First-principles data

[r²SCAN] Zr4CSb2N (P-3m1): colour CIELAB (L*) = 76, colour CIELAB (a*) = 4, colour CIELAB (b*) = 2, colour CIELAB (C*) = 5
[r²SCAN+rVV10] monoclinic RbTlGeSeS2 (C2/m, #12): field gradient Vzz (Rb) = 2.77 ×10²¹ V/m², field gradient's asymmetry (Rb) = 0.41, quadrupole coupling size (Rb) = 8.93 MHz, highest NQR line (Rb) = 4.59 MHz, field gradient Vzz (Tl) = -7.48 ×10²¹ V/m², field gradient's asymmetry (Tl) = 0.46
[r²SCAN+rVV10] triclinic C10H10O4S2 (P-1, #2): electron mass (at 7° from b) = 1.2 m_e, electron mass (at 11° from c) = 2.2 m_e, electron mass (at 11° from the normal to the bc plane) = 6.1 m_e
[r²SCAN+rVV10] triclinic C13H14N2O5S (P-1, #2): electrons per atom (filled shells, N 2p) = 3.3, band centre from the valence band top (filled shells, N 2p) = -5.94 eV, electrons per atom (filled shells, S 3p) = 4.4, band centre from the valence band top (filled shells, S 3p) = -1.62 eV
[r²SCAN] tetragonal YAgGe2 (P4/mmm, #123): unscreened plasma energy of free electrons = 6.17 eV, least unscreened plasma energy over polarisations = 6.10 eV, lowest plasmon = 14.82 eV, plasmonic quality −ε1/ε2 at 633 nm = 0.76, sunlight absorbed by an opaque piece = 28 %, daylight through a 10 nm film = 25 %
[r²SCAN+rVV10] CaSe (R3m): electron mass (in the ab plane) = 0.48 m_e, electron mass (along c) = 1.1 m_e
[r²SCAN] half-Heusler YNiBi: shear modulus = 54.6 GPa, Young's modulus = 136 GPa, Poisson ratio = 0.24, density = 8.83 g/cm³, hydrostatic bulk modulus = 87.7 GPa, universal anisotropy index = 0.22
[r²SCAN] monoclinic LaPt2Sb2 (P21/m, #11): states at the Fermi level per eV per atom of its element (La 5d) = 0.40, states at the Fermi level per eV per atom of its element (La 4f) = 0.093, states at the Fermi level per eV per atom of its element (Pt 5d) = 0.22, states at the Fermi level per eV per atom of its element (Sb 5s) = 0.032, states at the Fermi level per eV per atom of its element (Sb 5p) = 0.27
[r²SCAN+rVV10] rhombohedral PtSe (R-3m, #166): absorption of a small sphere in water (400 to 700 nm) = 17 μm²/μm³, absorption of a small sphere in water (700 to 1350 nm) = 6.5 μm²/μm³
[r²SCAN] tetragonal Pt6AuSn (P4/mmm, #123): width of hyperbolic range = 0.00 eV, mean interband ε2 from 800 to 2500 nm = 43
[r²SCAN] monoclinic La5Sn2 (C2/c, #15): volume = 33.7 Å³/atom
[r²SCAN] orthorhombic Ba2Pd5In4 (Fmmm, #69): theoretical band gap = 0.00 eV
[r²SCAN+rVV10] tetragonal LiCuIn2Se4 (I-4, #82): field gradient's asymmetry (Se) = 0.50
[r²SCAN] W2As3 (C2/m): states at the Fermi level per eV per atom of its element (W 5d) = 0.53, states at the Fermi level per eV per atom of its element (As 4s) = 0.016, states at the Fermi level per eV per atom of its element (As 4p) = 0.17
[r²SCAN+U+rVV10] PbMn3I8 (R-3m): nearest neighbours (Mn–I) = 2.94 Å, nearest neighbours (Pb–I) = 3.15 Å
[r²SCAN] monoclinic Sc6CP2S3 (C2/m, #12): reflectance (450 nm) = 34 %, reflectance (550 nm) = 33 %, reflectance (633 nm) = 26 %, reflectance (650 nm) = 25 %